Computed values

Ni-Co-Ga compound NiCo4Ga3 (P4/mmm, tetragonal) by PBEsol+DMFT → computed band-gap energy 0.00 eV
C5H7N11O6 (P-1), at 2 GPa by HSE06+D3(BJ) (remark: doubtful: the cell isn't fully relaxed) → computed band-gap energy 3.06 eV
HgCl2 (corrosive sublimate) (Pnma, orthorhombic), (100) biaxial strain, ε = +4.5% by GW (G0W0@PBE) → computed band-gap energy 5.43 eV; vs lab value: unstrained HgCl2 (Pnma): band gap = 4.4 eV
C16H8F6O6S2 (P-1, triclinic), external pressure of 1.5 GPa by RS-DDH → computed band-gap energy 4.06 eV
Ti-Ir compound Ti5Ir (P4/mmm, tetragonal) by HSEsol → computed band-gap energy 0.00 eV
Hf-Pt-Ni-Al compound Hf3Pt2NiAl3 (P-62m, hexagonal), uniaxial [0001] strain of +1.6% by HSEsol → computed band-gap energy 0.00 eV
CH4N2Se (Pmc21, orthorhombic), external pressure of 3 GPa by SCAN → computed band-gap energy 3.07 eV
Pb4ZnS3Se2 (I4mm, tetragonal) by DFT-HSE06 → computed band-gap energy 0.93 eV